First-principles data

r²SCAN gives the ZrH/β-Ga2O3 (001) interface an interface energy of -3.54 J/m².